amorphous La₂O₃ network, reaction La-O + H2 → La-H + H-O of one molecule with one La-O bond, at one 2.39 Å bond picked for a low transition state and for a low product, with the attacked La bonded to 6 O, and the leaving O to 3 La at angles of 105° and 106° to the bond, before the molecule comes by r2SCAN+rVV10 (remark: a learned potential made the glass) -> net Bader charge of the lanthanum atom under attack 2.10 e, Bader charge q(O) of the leaving atom -1.36 e